Simulation summary

Q: What does DD-PBE0 on HSE06 geometries give for Sc replacing Hf in m-hafnium oxide (charge 0, spin 1/2, about C1 symmetry, nucleus: O with 2 Hf at 2.02 to 2.10 Å and 1 Sc at 2.05 Å, 2.76 Å from the atom with the most spin) (remark: a lower, rearranged state exists)?
A: The isotropic ¹⁷O hyperfine coupling a is -5.95 MHz, the axial ¹⁷O hyperfine coupling b (A∥ = a + 2b) is -6.30 MHz, the quadrupole coupling eQVzz/h of ¹⁷O is 0.73 MHz and the net spin on the atom (in its Voronoi cell) is 0.036 electrons.

Task: estimate the PBEsol on HSE06 geometries result for a F interstitial in alpha-quartz silica (charge 0, spin 1/2, about C1 symmetry, nucleus: O with 2 Si at 1.60 to 1.62 Å, 2.57 Å from the atom with the most spin).
Answer: isotropic ¹⁷O hyperfine coupling a -9.81 MHz, axial ¹⁷O hyperfine coupling b (A∥ = a + 2b) -9.54 MHz, quadrupole coupling eQVzz/h of ¹⁷O -4.82 MHz and net spin on the atom (in its Voronoi cell) 0.056 electrons

Task: estimate the r2SCAN on HSE06 geometries result for Si replacing Al neighboring an Al monovacancy in α-alumina (charge 0, spin 1, about C1 symmetry, nucleus: O with 3 Al at 1.77 to 1.85 Å, 3.11 Å from the atom with the most spin) (remark: in a test radical the isotropic part was over 25% off the all-electron value).
Answer: isotropic ¹⁷O hyperfine coupling a -12.0 MHz and axial ¹⁷O hyperfine coupling b (A∥ = a + 2b) -10.1 MHz

Q: What does PBEsol on HSE06 geometries give for C replacing O neighboring an O monovacancy in HZO (HfZrO4) [No. 7] (polar orthorhombic phase, Hf and Zr in alternate (001) planes, charge +1, spin 1/2, on the O site with 2 Hf and 2 Zr at a mean 2.19 Å and the O site with 2 Hf and 2 Zr at a mean 2.19 Å, about C1 symmetry, nucleus: O with 2 Hf at 2.06 to 2.12 Å and 1 Zr at 2.11 Å, 2.83 Å from the atom with the most spin) (remark: this charge is never the stable one)?
A: The isotropic ¹⁷O hyperfine coupling a is -6.34 MHz, the axial ¹⁷O hyperfine coupling b (A∥ = a + 2b) is -4.99 MHz, the quadrupole coupling eQVzz/h of ¹⁷O is 1.09 MHz and the net spin on the atom (in its Voronoi cell) is 0.033 electrons.

Q: What does DD-PBE0 on HSE06 geometries give for P replacing Si in zircon-type hafnium silicate (charge -2, spin 1/2, about C1 symmetry, nucleus: O with 1 Si at 1.66 Å and 2 Hf at 2.06 to 2.30 Å, 2.88 Å from the atom with the most spin) (remark: this charge is never the stable one)?
A: The isotropic ¹⁷O hyperfine coupling a is -13.7 MHz, the axial ¹⁷O hyperfine coupling b (A∥ = a + 2b) is -2.02 MHz, the quadrupole coupling eQVzz/h of ¹⁷O is 3.24 MHz and the net spin on the atom (in its Voronoi cell) is 0.016 electrons.

Task: estimate the PBEsol on HSE06 geometries result for a lanthanum–oxygen divacancy in A-lanthanum oxide (charge -2, spin 1/2, on the O site with 4 La at a mean 2.39 Å, about Cs symmetry, nucleus: O with 6 La at 2.61 to 2.81 Å, 6.52 Å from the atom with the most spin, mean of 2 alike).
Answer: isotropic ¹⁷O hyperfine coupling a -8.20 MHz, axial ¹⁷O hyperfine coupling b (A∥ = a + 2b) -0.97 MHz, quadrupole coupling eQVzz/h of ¹⁷O 0.42 MHz and net spin on the atom (in its Voronoi cell) 0.010 electrons

Task: estimate the HSE06 result for a F interstitial in IGZO (InGaZnO4) [No. 10] (Ga and Zn ordered in rows, charge 0, spin 1/2, about Cs symmetry, nucleus: O with 2 Ga at 1.81 to 2.00 Å, with the most spin).
Answer: isotropic ¹⁷O hyperfine coupling a -33.7 MHz, axial ¹⁷O hyperfine coupling b (A∥ = a + 2b) -92.6 MHz, quadrupole coupling eQVzz/h of ¹⁷O -8.57 MHz, field-gradient asymmetry η 0.80, net spin on the atom (in its Voronoi cell) 0.566 electrons and net s spin on the atom (in its PAW sphere) 0.008 electrons

Q: What does PBEsol on HSE06 geometries give for interstitial O in rutile SnO2 [P42/mnm] (charge +1, spin 1/2, about C1 symmetry, nucleus: O with 3 Sn at 2.05 to 2.10 Å, 2.67 Å from the atom with the most spin)?
A: The isotropic ¹⁷O hyperfine coupling a is -3.76 MHz, the axial ¹⁷O hyperfine coupling b (A∥ = a + 2b) is -2.85 MHz, the quadrupole coupling eQVzz/h of ¹⁷O is 6.64 MHz and the net spin on the atom (in its Voronoi cell) is 0.017 electrons.

Q: What does DD-PBE0 on HSE06 geometries give for Li replacing Zn neighboring a Zn monovacancy in zinc oxide (ZnO) (charge -2, spin 1/2, about C1 symmetry, nucleus: O with 2 Zn at 1.97 Å and 1 Li at 1.98 Å, with the most spin)?
A: The isotropic ¹⁷O hyperfine coupling a is -50.8 MHz, the axial ¹⁷O hyperfine coupling b (A∥ = a + 2b) is -132 MHz, the quadrupole coupling eQVzz/h of ¹⁷O is -14.5 MHz and the net spin on the atom (in its Voronoi cell) is 0.906 electrons.

Q: What does DD-PBE0 on HSE06 geometries give for C replacing O neighboring an O monovacancy in monoclinic zirconia [No. 14] (charge -1, spin 1/2, on the O site with 4 Zr at a mean 2.21 Å and the O site with 3 Zr at a mean 2.09 Å, about C1 symmetry, nucleus: O with 3 Zr at 2.05 to 2.16 Å, 3.6 Å from the atom with the most spin)?
A: The isotropic ¹⁷O hyperfine coupling a is -8.53 MHz, the axial ¹⁷O hyperfine coupling b (A∥ = a + 2b) is -2.32 MHz, the quadrupole coupling eQVzz/h of ¹⁷O is 0.80 MHz and the net spin on the atom (in its Voronoi cell) is 0.036 electrons.

Task: estimate the PBEsol on HSE06 geometries result for Mg on In's site next to a vacancy of In in bixbyite In2O3 [Ia-3] (charge -1, spin 1/2, on the In site with 6 O at a mean 2.18 Å and the In site with 6 O at a mean 2.19 Å, about C1 symmetry, nucleus: O with 1 Mg at 2.15 Å and 3 In at 2.17 to 2.20 Å, 2.78 Å from the atom with the most spin).
Answer: isotropic ¹⁷O hyperfine coupling a -4.72 MHz, axial ¹⁷O hyperfine coupling b (A∥ = a + 2b) -4.20 MHz, quadrupole coupling eQVzz/h of ¹⁷O 1.94 MHz and net spin on the atom (in its Voronoi cell) 0.025 electrons